First-principles data

Calculations on Mg₃Cu₂Zn₂P₄ (#164) with PET-MAD-S 1.6 (machine-learned potential) yield a bulk modulus of 85 GPa.
Calculations on NaClF (#139) ((110) biaxial strain, ε = -1.6%) with PBEsol yield a hole mass (harmonic mean over directions) of 1.718 m_e, an energy relative to the unstrained cell of 2.019 meV/atom and a mean in-plane stress, positive in tension of -1.015 GPa.
Calculations on rocksalt lanthanum antimonide with HSE06 (remark: doubtful: it includes the strain energy of another functional's geometry) yield an energy relative to the P4/mmm structure of -338.3 meV/atom.
With optPBE-vdW, we obtain for Ag₂CdSnSe₂Te₂ (#5) a formation energy of -0.25 eV per atom.